r²SCAN on r²SCAN+rVV10 geometries predicts that a surface S atom (bonded to H and Zn, and to Si of the adsorbate; 0.1 Å below the adsorbate-free surface's top heavy atom) beside the adsorbed product of the step S-H* + SiMe3(NMe2) → S-SiMe3* + HNMe2 on zinc-blende ZnS(110), with one H2S for each top Zn, a third of them split into SH and H (coverage 0.82 per nm²) (remark: the surface is metastable, as it has a lower form; the product may have lower forms) has a Bader charge of S (ground state) of -0.65 e and a Bader charge of S (with the core hole, counting its charge) of -0.45 e.
r²SCAN on r²SCAN+rVV10 geometries predicts that an S atom (bonded to H and C, and to Ti of the surface) of intact adsorbed BuSH on bare (001) surface of C54-TiSi2 (coverage 0.64 per nm²) (remark: the thin slab distorts; the surface is metastable, as it has a lower form) has a Bader charge of S (ground state) of -0.08 e, a Bader charge of S (with the core hole, counting its charge) of -0.20 e and an adsorbate's gain of Bader electrons with the core hole (which overstates the charge transfer) of 0.68.
r²SCAN on r²SCAN+rVV10 geometries gives an S atom (bonded to 2 C, and to W of the surface) of intact adsorbed thiophene on W(110) (clean surface) (coverage 0.88 per nm²) (remark: at best metastable, as a reacted form is lower) a Bader charge of S (ground state) of -0.04 e, a Bader charge of S (with the core hole, counting its charge) of -0.18 e and an adsorbate's gain of Bader electrons with the core hole (which overstates the charge transfer) of 0.81.
r²SCAN gives a vacancy of S next to a vacancy of S in 2H-WS2 (space group P63/mmc) (2H polytype, at the measured lattice, charge 0, atom: S with 3 W at 2.39 to 2.44 Å, 3.0 Å from the defect) (remark: the vacancy's electrons may be shared out unevenly) a Bader charge of S (ground state) of -0.68 e and a change in the Bader charge of S (from the perfect crystal) of 0.00 e.
r²SCAN on r²SCAN+rVV10 geometries predicts that an S atom (bonded to H and C) of gaseous tert-butanethiol (tBuSH) (isolated molecule) has a Bader charge of S (ground state) of 0.06 e and a Bader charge of S (with the core hole, counting its charge) of 0.00 e.
r²SCAN on r²SCAN+rVV10 geometries gives an S atom (in CH3O3S; bonded to 3 O and C) of the adsorbed product of the step OH* + MeSO3H → O3SMe* + H2O on (111) facet of In2O3 in the bixbyite structure, hydroxylated to 3.4 bridging OH per nm² (coverage 0.56 per nm²) (remark: the product may have lower forms) a Bader charge of S (ground state) of 3.24 e, a Bader charge of S (with the core hole, counting its charge) of 2.41 e and an adsorbate's gain of Bader electrons with the core hole (which overstates the charge transfer) of 0.18.
r²SCAN gives C on S's site in 2H-MoS2 (space group P63/mmc) (2H polytype, at the measured lattice, charge 0, atom: S with 3 Mo at 2.44 Å and 1 C at 2.54 Å, 2.5 Å from the defect) a Bader charge of S (ground state) of -0.57 e and a change in the Bader charge of S (from the perfect crystal) of 0.06 e.
r²SCAN gives (0001) cleavage through a layer of substitutional S on Ru sites in hexagonal Ru (space group P63/mmc, no. 194) (3.95 S per nm² or 1 per 4 primitive cells of the plane, neutral cell, cut between atomic planes 2.13 Å apart, with S on the relaxed surface after cleaving) a Bader charge of S of -0.52 e, a shortest S-Ru distance of 2.271 Å and a height of S above the outermost host atom of 0.20 Å.
r²SCAN on r²SCAN+rVV10 geometries predicts that an S atom (bonded to H and C, and to Ni of the surface) of intact adsorbed EtSH on pristine NiAl(110) (coverage 1.08 per nm²) has a Bader charge of S (ground state) of -0.01 e, a Bader charge of S (with the core hole, counting its charge) of -0.15 e and an adsorbate's gain of Bader electrons with the core hole (which overstates the charge transfer) of 0.63.
r²SCAN on r²SCAN+rVV10 geometries predicts that an S atom (bonded to H and C, and to 2 Ru of the surface) of intact adsorbed BuSH on bare RuAl(110) (coverage 1.00 per nm²) (remark: at best metastable, as a reacted form is lower) has a Bader charge of S (ground state) of -0.09 e, a Bader charge of S (with the core hole, counting its charge) of -0.30 e and an adsorbate's gain of Bader electrons with the core hole (which overstates the charge transfer) of 0.83.
r²SCAN gives S trapped at a vacancy of Al in CoAl (space group Pm-3m) (S next to 8 Co and 6 Al) (remark: run without spin, though r2SCAN would give the crystal moments) a Bader charge of S of -0.81 e and a Bader volume of S of 13.4 Å³.
r²SCAN on r²SCAN+rVV10 geometries predicts that an S atom (in C2H5S; bonded to C, and to N and Si of the surface) of reacted EtSH (split into C2H5S (on N and Si) and H (on Si)) on bare β-Si3N4 (0001) surface (coverage 0.67 per nm²) (remark: the surface is metastable, as it has a lower form; other products may be lower) has a Bader charge of S (ground state) of 0.27 e, a Bader charge of S (with the core hole, counting its charge) of 0.15 e and an adsorbate's gain of Bader electrons with the core hole (which overstates the charge transfer) of 0.76.